Computed values

Meep, on r2SCAN run on CoBe2 (Fd-3m) finished: dense-line contrast of the mask = 96.0 %, best focus (BF) difference between two pitches on the photomask = 7.4 nm
Meep, on r2SCAN run on TcCoSi4 (I4/mcm) finished: dense-line contrast of the mask = 91.9 %, best focus (BF) difference between two pitches on the photomask = 7.0 nm
Meep, on r2SCAN run on Hf2OZr2 (#123) finished: dense-line contrast of the mask = 93.6 %, best focus (BF) difference between two pitches on the photomask = 12.1 nm
Meep, on r2SCAN run on CaGdPt4 (#216) finished: dense-line contrast of the mask = 96.6 %, best focus (BF) difference between two pitches on the photomask = 6.7 nm